{"compound": "Ge3≡Ge• dangling bond near the HfO2/Ge(001) interface", "system": "0.7 Å into the Ge from interface 2, the lower (001) face of Ge against HfO2, total charge 0, reaction: Ge• + H2 → Ge-H + H", "method": "LC-ωPBE", "remark": "one path at one site in one model; the released atom ends up bonded, not free; an end point may not be fully relaxed; may include a change elsewhere in the stack; more than one step, with one saddle converged; not checked against measurements", "energy of the transition state relative to the neutral dangling bond alone and H2 in the gas [eV]": 1.13}
{"compound": "N dangling bond (backed by three Ga) near the interface of Si3N4 on the polar faces of GaN", "system": "0.9 Å into the GaN from interface 2, the N face, (000-1), of GaN against Si3N4, total charge 0, reaction: N• + H2 → N-H + H", "method": "LC-ωPBE", "remark": "one path at one site in one model; the released atom ends up bonded, not free; an end point may not be fully relaxed; more than one step, with one saddle converged; not checked against measurements", "energy of the transition state relative to the neutral dangling bond alone and H2 in the gas [eV]": 0.51}
{"compound": "a Si dangling bond (backed by three Si) near the interface of SiO2 on Si(001) (model 3)", "system": "0.8 Å into the Si from interface 2, total charge 0, reaction: Si• + H2 → Si-H + H", "method": "DFT (r2SCAN)", "remark": "one path at one site in one model; a doubtful saddle; no saddle lies above both ends; the same calculation in HSE06 missed its lab check", "energy of the transition state relative to the neutral dangling bond alone and H2 in the gas [eV]": 1.33}
{"compound": "Ga DB backed by three N atoms near the interface of Si3N4 with the polar faces of Al0.25Ga0.75N", "system": "0.6 Å into the Al0.25Ga0.75N from interface 1, the metal face, (0001), of Al0.25Ga0.75N against Si3N4, total charge 0, reaction: Ga• + H2 → Ga-H + H", "method": "r2SCAN+rVV10", "remark": "one path at one site in one model; the released atom ends up bonded, not free; an end point may not be fully relaxed; more than one step, with one saddle converged; not checked against measurements", "energy of the transition state relative to the neutral dangling bond alone and H2 in the gas [eV]": 0.88}
{"compound": "an N dangling bond (backed by three Ga) near the interface of SiO2 on the polar faces of GaN", "system": "0.8 Å into the GaN from interface 2, the N face, (000-1), of GaN against SiO2, total charge 0, reaction: N• + H2 → N-H + H", "method": "hybrid DFT (HSE06)", "remark": "one path at one site in one model; a higher saddle may be missing; not checked against measurements", "energy of the transition state relative to the neutral dangling bond alone and H2 in the gas [eV]": 0.66}
{"compound": "a Si dangling bond (backed by three C) near the interface of Al2O3 on 4H-SiC(0001)", "system": "0.9 Å into the 4H-SiC from interface 1, the Si face, (0001), of 4H-SiC against Al2O3, total charge 0, reaction: Si• + H2 → Si-H + H", "method": "HISS", "remark": "one path at one site in one model; a doubtful saddle; no saddle lies above both ends; the same calculation in HSE06 missed its lab check", "energy of the transition state relative to the neutral dangling bond alone and H2 in the gas [eV]": 1.13}
{"compound": "a Si dangling bond (backed by three C) near the interface of SiO2 on 4H-SiC(1-100)", "system": "0.2 Å into the 4H-SiC from interface 1, total charge 0, reaction: Si• + H2 → Si-H + H", "method": "r2SCAN+rVV10", "remark": "one path at one site in one model; a doubtful saddle; no saddle lies above both ends; the same calculation in HSE06 missed its lab check", "energy of the transition state relative to the neutral dangling bond alone and H2 in the gas [eV]": 0.77}
{"compound": "trivalent silicon defect (neighbors: 2 Ge + 1 Si) near the interface of Si-lattice-matched strained Si0.75Ge0.25(001) with a HfO2-on-SiO2 dielectric", "system": "0.6 Å into the Si0.75Ge0.25 from interface 4, the lower (001) face of Si0.75Ge0.25 against SiO2, total charge 0, reaction: Si• + H2 → Si-H + H", "method": "hybrid DFT (HSE06)", "remark": "one path at one site in one model; the released atom ends up bonded, not free; an end point may not be fully relaxed; more than one step, with one saddle converged; this method missed its lab check", "energy of the transition state relative to the neutral dangling bond alone and H2 in the gas [eV]": 1.36}